DFT results

| Compound | Space group | Theory | Average volume per atom [Å³ per atom] |
|---|---|---|---|
| FeOsO4 | No. 113 | r2SCAN+U | 10.7 |
| Pd4Ag2Hg4Cd3S4 | No. 115 | r2SCAN+rVV10 | 20.3 |
| Si2CO6 | No. 141 | r2SCAN meta-GGA | 13.6 |
| Co5Ni3 | No. 229 | r2SCAN meta-GGA | 10.9 |
| RbSc3In3(NO2)F20 | No. 1 | r2SCAN meta-GGA | 15.4 |
| CaNiScO4 | No. 14 | r2SCAN+U | 10.9 |
| InVO3 | No. 73 | r2SCAN+U | 11.8 |
| Ni4SbAs3 | P-6m2 | r2SCAN meta-GGA | 14.9 |